Simulation summary

Q: What does DFT (r2SCAN) give for Fr2AlTe3O12 (R-3m)?
A: The heat of formation is -1.50 eV atom⁻¹.

Q: What does r2SCAN+rVV10 give for C<sub>10</sub>H<sub>17</sub>BN<sub>4</sub>O<sub>5</sub> (P2<sub>1</sub>, monoclinic)?
A: The heat of formation is -0.38 eV atom⁻¹.

Task: estimate the r2SCAN+rVV10 result for Y<sub>8</sub>SiAs<sub>3</sub>Te<sub>4</sub> (R-3m, rhombohedral).
Answer: heat of formation -1.68 eV atom⁻¹

Task: estimate the DFT (r2SCAN) result for Y<sub>3</sub>Ge<sub>2</sub>Si<sub>2</sub> (C2/m, monoclinic).
Answer: heat of formation -0.81 eV atom⁻¹

Q: What does r2SCAN+rVV10 give for Cd3In2S6 (R3)?
A: The heat of formation is -0.75 eV atom⁻¹.

Q: What does DFT (r2SCAN) give for Ba<sub>2</sub>Mg<sub>5</sub>Sn<sub>3</sub> (Ibam, orthorhombic)?
A: The heat of formation is -0.46 eV atom⁻¹.

Task: estimate the DFT (r2SCAN) result for ScCu<sub>8</sub>Au<sub>3</sub> (P3m1, trigonal).
Answer: heat of formation -0.15 eV atom⁻¹

Task: estimate the DFT (r2SCAN) result for ordered Ba<sub>0.5</sub>Ca<sub>0.5</sub>GaSi (P6<sub>3</sub>/mmc, hexagonal).
Answer: heat of formation -0.54 eV atom⁻¹

Q: What does r2SCAN+rVV10 give for Y4InTe2Se (P2/m)?
A: The heat of formation is -1.45 eV atom⁻¹.

Task: estimate the DFT (r2SCAN) result for Ba<sub>3</sub>Pt<sub>2</sub>Ga<sub>9</sub> (Immm, orthorhombic).
Answer: heat of formation -0.57 eV atom⁻¹

Task: estimate the r2SCAN+rVV10 result for Rb<sub>2</sub>NbSCl<sub>5</sub> (I4mm, tetragonal).
Answer: heat of formation -1.89 eV atom⁻¹

Task: estimate the DFT (r2SCAN) result for Gd<sub>2</sub>Ru<sub>3</sub>Ge<sub>5</sub> (Ibam, orthorhombic).
Answer: heat of formation -0.66 eV atom⁻¹

Q: What does DFT (r2SCAN) give for TaAl<sub>12</sub> (Im-3, cubic)?
A: The heat of formation is -0.04 eV atom⁻¹.

Q: What does DFT (r2SCAN) give for Ce<sub>4</sub>OS<sub>6</sub> (P6<sub>3</sub>mc, hexagonal)?
A: The heat of formation is -2.47 eV atom⁻¹.

Task: estimate the DFT (r2SCAN) result for Ti3NiZn2 (P4mm).
Answer: heat of formation -0.27 eV atom⁻¹

Q: What does r2SCAN+U give for GdYCr<sub>2</sub>O<sub>8</sub> (I-4m2, tetragonal)?
A: The heat of formation is -2.77 eV atom⁻¹.

Q: What does DFT (r2SCAN) give for V<sub>2</sub>Se<sub>3</sub> (P-1, triclinic)?
A: The heat of formation is -0.98 eV atom⁻¹.

Task: estimate the DFT (r2SCAN) result for NiCuAu<sub>4</sub> (C2/m, monoclinic).
Answer: heat of formation 0.07 eV atom⁻¹

Q: What does r2SCAN+rVV10 give for La4BBrCl4 (C2/m)?
A: The heat of formation is -1.94 eV atom⁻¹.

Q: What does DFT (r2SCAN) give for BaSrPbO<sub>4</sub> (Cmcm, orthorhombic)?
A: The heat of formation is -2.19 eV atom⁻¹.

Task: estimate the DFT (r2SCAN) result for Pd<sub>5</sub>BiSb (P4/mmm, tetragonal).
Answer: heat of formation -0.31 eV atom⁻¹

Q: What does DFT (r2SCAN) give for LaRh<sub>3</sub>Sn<sub>2</sub> (P6mm, hexagonal)?
A: The heat of formation is -0.76 eV atom⁻¹.

Q: What does DFT (r2SCAN) give for Y2MgNi2 (Immm)?
A: The heat of formation is -0.30 eV atom⁻¹.

Task: estimate the DFT (r2SCAN) result for Sc<sub>5</sub>Ta (Amm2, orthorhombic).
Answer: heat of formation 0.11 eV atom⁻¹

Task: estimate the DFT (r2SCAN) result for K<sub>4</sub>PuO<sub>6</sub> (R-3c, rhombohedral).
Answer: heat of formation -2.00 eV atom⁻¹

Task: estimate the DFT (r2SCAN) result for CrRh<sub>3</sub>Ir<sub>6</sub> (P2<sub>1</sub>/m, monoclinic).
Answer: heat of formation -0.08 eV atom⁻¹

Task: estimate the DFT (r2SCAN) result for Ta<sub>2</sub>V<sub>3</sub>Mo (R-3m, rhombohedral).
Answer: heat of formation -0.18 eV atom⁻¹

Q: What does r2SCAN+U give for MgMn<sub>6</sub>Nb<sub>4</sub>O<sub>18</sub> (P3, trigonal)?
A: The heat of formation is -2.54 eV atom⁻¹.

Q: What does r2SCAN+U give for MnSbF<sub>4</sub> (I4<sub>1</sub>/amd, tetragonal)?
A: The heat of formation is -2.21 eV atom⁻¹.

Q: What does r2SCAN+rVV10 give for Cs<sub>2</sub>LaNpSe<sub>4</sub> (P-3m1, trigonal)?
A: The heat of formation is -1.95 eV atom⁻¹.

Q: What does DFT (r2SCAN) give for Cs2H2SiP4O14 (P-1)?
A: The heat of formation is -2.32 eV atom⁻¹.

Task: estimate the DFT (r2SCAN) result for Mg<sub>2</sub>Ir<sub>5</sub>B<sub>2</sub>P (P4/mbm, tetragonal).
Answer: heat of formation -0.53 eV atom⁻¹